First-principles data

r2SCAN gives CaHf₅TiTaCo₇Sb₈ [R3m, rhombohedral] a net moment of 0.00 μB per atom.
r²SCAN+U gives CaCoRh₂O₅ [Cmcm, orthorhombic] a bulk modulus of 180 GPa.